Compound & Case & Method & Remark & Result \\
\hline
a-MoO$_3$ surface (4.1 OH nm⁻²) representing the native oxide of molybdenum & reaction O-H* + MoO2(acac)2 → O-MoO(OH)(acac)2* (MoO2(acac)2 = bis(acetylacetonato)dioxomolybdenum), 1.46 nm² cell & optB88-vdW//r2SCAN+rVV10 & not checked against measurements; one patch of a glass that a learned potential made & reaction energy (from the separated reactants to the adsorbed products) -0.95 eV \\
H-covered Si(001)-2×1, with its top layer of Ge & reaction H* + H* → H2(g) (recombinative desorption) at the two atoms of one dimer (Ge-H and Ge-H), 2.36 nm² cell & ωB97M-V//r2SCAN+rVV10 with a CCSD(T) cluster correction & not checked against measurements & reaction energy (to the separated products) 1.60 eV; reaction energy (to the adsorbed products, before desorption) 1.53 eV; desorption energy of the gaseous product 0.07 eV \\
elementary step acacH* → acac* + H* on the (10$\bar{1}$5) surface of ruthenium & Hacac: acetylacetone (enol), acac: acetylacetonate & optB88-vdW//rev-vdW-DF2 & not checked against measurements & reaction energy (each species adsorbed separately) -0.62 eV \\
amorphous SiO2 with one OH group to six Si (modelled as Si36O75H6) & reaction Si-OH + H2O → Si-OH + H2O of one molecule with one Si-OH bond, lowest found in a search over such bonds & PBE0-D3(BJ) on r2SCAN+rVV10 geometries & the same calculation in r2SCAN+rVV10 missed its lab check on reaction energies; the glass is a bond-switching model; an exchange, so it measures only a rearrangement of the glass & reaction energy (from the free gas and the empty glass, with the by-product removed to the gas, negative if favourable) -0.07 eV \\
Langmuir–Hinshelwood step MoCl$_5$* + H* → MoCl$_4$* + HCl* on the Si-terminated (10$\bar{1}$1) plane of hexagonal-phase MoSi$_2$ & - & RPBE//rev-vdW-DF2 & this method puts whole depositions too far uphill; the surface itself rearranges & reaction energy (each species adsorbed separately) 0.49 eV \\
clean β-Ga$_2$O$_3$(010) surface & ligand transfer O* + NbF5 → O-NbF4* + F*, which hands F to a top Ga atom (originally bonded to 3 O), 1.37 nm² cell & HSE06-D3(BJ)//r2SCAN+rVV10 & not checked against measurements; other bonds change too; the surface is metastable, as it has a lower form & reaction energy (from the separated reactants to the product, at the best site found) -4.75 eV \\
*MoOCl$_4$ + *H → *MoOCl$_3$ + *HCl on Mo(110) & - & optB88-vdW//rev-vdW-DF2 & this method puts whole depositions too far uphill & reaction energy (each species adsorbed separately) 1.40 eV \\
amorphous Si$_3$N$_4$ surface with 4.3 NH$_2$ nm⁻² and 4.3 NH nm⁻² & reaction N-H* + MoCl5 → N-MoCl4* + HCl at a full inhibitor layer of benzotriazole (bound by benzotriazole + NH2* → C6H4N3* + NH3; 3.4 per nm²), 1.16 nm² cell & HSE06-D3(BJ)//r2SCAN+rVV10 & not checked against measurements; its edge-sharing tetrahedra may be unusually reactive; one patch of a glass that a learned potential made; other bonds change too; the by-product is still bonded; the slab has a lower form & reaction energy (from the separated reactants to an intermediate that still holds the by-product) 0.38 eV \\
amorphous Al2O3 with 7.2 OH per nm² & reaction [C2H3O2]* + Mo(MeCp)(CO)2(NO) → [C2H3O2]Mo(MeCp)(CO)(NO)* + CO (Mo(MeCp)(CO)2(NO) = dicarbonyl(methylcyclopentadienyl)(nitrosyl)molybdenum) at a full inhibitor layer of acetic acid (bound by AcOH + OH* → C2H3O2* + H2O; 5.4 per nm²), less one molecule per cell,, 1.11 nm² cell & ωB97M-V//r2SCAN+rVV10 & not checked against measurements; one patch of a glass that a learned potential made; the reference layer relaxed to a lower form; the slab has a lower form & reaction energy (from the separated reactants to the adsorbed products) -0.04 eV; reaction energy (from the separated reactants to the separated products) 0.22 eV \\
loss of one H atom from adsorbed CH$_3$C(C)(CH$_3$)NH$_2$ to the Co(0001) surface, leaving CH$_3$C(C)(CH$_2$)NH$_2$* and H* & - & optB88-vdW//rev-vdW-DF2 & not checked against measurements & reaction energy (each species adsorbed separately) 0.44 eV \\
a-SiC:H (42 at.% H, Si$_{40}$C$_{44}$H$_{60}$) & reaction Si-H + NH3 → Si-NH2 + H2 of one molecule with one Si-H bond, at one 1.5 Å bond picked for a low product, with the attacked Si bonded to 1 H and 3 C, and the leaving H to 1 Si & PBE0-D3(BJ) on r2SCAN+rVV10 geometries & the same calculation in r2SCAN+rVV10 missed its lab check on reaction energies; the glass is a bond-switching model & reaction energy (from the free gas and the empty glass, with the by-product removed to the gas, negative if favourable) -0.39 eV \\
hydroxylated monoclinic ZrO2(-111), with 4.5 bridging OH per nm² & reaction O-H* + Hf(NMe2)4 → O-Hf(NMe2)3* + HNMe2 (Hf(NMe2)4 = tetrakis(dimethylamido)hafnium) at a full inhibitor layer of butanethiol (bound by BuSH + OH* → C4H9S* + H2O; 3.0 per nm²), less one molecule per cell,, 1.33 nm² cell & r2SCAN+rVV10 & not checked against measurements & reaction energy (from the separated reactants to the adsorbed products) -1.26 eV \\
surface step CH$_2$NH(ads) → CH$_2$(ads) + NH(ads) on CsCl-structured RuSi(110) with mixed Ru/Si termination & - & r2SCAN+rVV10//rev-vdW-DF2 & not checked against measurements & reaction energy (each species adsorbed separately) -0.11 eV \\
otherwise clean Si0.75Ge0.25(001)-2×1 & reaction H* + H* → H2(g) (recombinative desorption) at the two atoms of one dimer (Si-H and Si-H), 2.41 nm² cell & RPBE//r2SCAN+rVV10 & not checked against measurements; one random arrangement of the alloy & reaction energy (to the separated products) 1.61 eV; reaction energy (to the adsorbed products, before desorption) 1.63 eV; desorption energy of the gaseous product -0.02 eV \\
amorphous SiO2 with 4.1 OH per nm² & reaction O-H* + O-AlMe(OiPr)* → (O)2Al(OiPr)* + CH4 (later ligand exchange; following O-H* + AlMe2(OiPr) → O-AlMe(OiPr)* + CH4; the grafted Al is bonded to one O and one OH of the surface), 1.45 nm² cell & ωB97M-V//r2SCAN+rVV10 & not checked against measurements; one patch of a glass that a learned potential made & reaction energy (to the separated products) -0.06 eV; reaction energy (to the separated products, at the best site found) -0.21 eV \\
the reaction Ti(NH3)Br2* → TiBr2* + NH3* on N/Ti-terminated TiN(100) & - & RPBE//rev-vdW-DF2 & this method puts whole depositions too far uphill & reaction energy (each species adsorbed separately) 0.14 eV \\
reaction AlCpI2* → AlCpI* + I* on Al/Ir-terminated IrAl(110) & - & RPBE//rev-vdW-DF2 & this method puts whole depositions too far uphill & reaction energy (each species adsorbed separately) -0.51 eV \\
the reaction IrF6* → IrF5* + F* on Ir(211) & - & RPBE//rev-vdW-DF2 & this method puts whole depositions too far uphill & reaction energy (each species adsorbed separately) -1.09 eV \\
Co(PF$_3$)$_2$* dissociation into Co(PF$_3$)* and PF$_3$* on the Co/Si-terminated CoSi(100) surface & - & RPBE//rev-vdW-DF2 & this method puts whole depositions too far uphill; a bond is so stretched that an adsorbate may be little more than its pieces & reaction energy (each species adsorbed separately) -0.11 eV \\
the reaction NO* → N* + O* on Ni/Si-terminated NiSi(111) & - & r2SCAN+rVV10//rev-vdW-DF2 & not checked against measurements & reaction energy (each species adsorbed separately) -2.74 eV \\
amorphous HfO2 with 6.7 OH per nm² & reaction Hf(NMe2)4 → HfC8H24N4(H)* (in which the surface's O-H bond parts, with what it took from the surface in brackets; Hf(NMe2)4 = tetrakis(dimethylamido)hafnium) at a full inhibitor layer of hexanethiol (bound by HexSH + OH* → C6H13S* + H2O; 4.2 per nm²), less one molecule per cell,, 1.19 nm² cell & optB88-vdW//r2SCAN+rVV10 & not checked against measurements; one patch of a glass that a learned potential made; the reference layer relaxed to a lower form & reaction energy (from the separated reactants to the adsorbed products) -1.36 eV \\
reaction Rh(CH2CHCH2)* + H* → Rh* + CH3CHCH2* on Si-terminated MnP-type RhSi(011) (axes b < a < c) & - & r2SCAN+rVV10//rev-vdW-DF2 & this method puts whole depositions too far uphill & reaction energy (each species adsorbed separately) 0.92 eV \\
reaction Si(CH3)2(N(C(CH3)(NCH3))(CH3))* → Me-amd* + Si(CH3)2* on Ni(111) & Me-amd: N,N'-dimethylacetamidinate & rev-vdW-DF2 & not checked against measurements & reaction energy (each species adsorbed separately) 0.04 eV \\
the reaction CO* → C* + O* on Si-terminated C49-TiSi2(021) (axes a < c < b) & - & optB88-vdW//rev-vdW-DF2 & not checked against measurements & reaction energy (each species adsorbed separately) -1.78 eV \\